Computed values

Task: estimate the PET-OMat-S (machine-learned potential) result for FeCoPtNi (#8).
Answer: volume 12 Å³/atom